DFT results

1. Ti5CrSi2 (space group P-4m2): RPA@r2SCAN E_f -0.34 eV per atom
2. Ba4Bi2S (space group C2/m): r2SCAN+SOC (remark: doubtful: it includes the strain energy of another functional's geometry) E_f -1.43 eV per atom
3. Ta6RhNi (space group Pm-3): RPA@r2SCAN E_f -0.19 eV per atom
4. Rh2CoCu2Al5 (space group Amm2): r²SCAN (remark: doubtful) E_f -0.66 eV per atom
5. In5N2P3 (space group Cm): r2SCAN+D4 (remark: doubtful: it includes the strain energy of another functional's geometry) E_f -0.18 eV per atom
6. ZrSe3 (space group P21/m), ultrathin sheet, 1-layer slab: rev-vdW-DF2 E_f -1.04 eV per atom
7. K2SrZn2Se3S (space group Cm): SevenNet-0+D3(BJ) (machine-learned potential) E_f -1.25 eV per atom
8. Fe2Si3Ge5As3P5 (space group P1): PET-OMat-S (machine-learned potential) E_f -0.13 eV per atom
9. NbCoGe (space group Pnma): HSE06 (remark: doubtful: it includes the strain energy of another functional's geometry) E_f -0.35 eV per atom
10. Cs2RbKCd4Sb2As2 (space group P1): vdW-DF2 (remark: doubtful: it includes the strain energy of another functional's geometry) E_f -0.38 eV per atom
11. Ba2AuP (space group R-3m): PBEsol E_f -0.83 eV per atom
12. TaRhGe (space group Pnma): rev-vdW-DF2 (remark: doubtful: it includes the strain energy of another functional's geometry) E_f -0.52 eV per atom
13. YGa5Al (space group P4/mmm): LDA (remark: doubtful: it includes the strain energy of another functional's geometry) E_f -0.27 eV per atom
14. Ca2AuGa (space group P4/mmm): PBEsol E_f -0.59 eV per atom
15. TiSiC2 (space group Pmc21): OFR2 (remark: doubtful: it includes the strain energy of another functional's geometry) E_f -0.23 eV per atom
16. FePt2Ga (space group I4/mmm): MACE-MPA-0 (machine-learned potential) E_f -0.41 eV per atom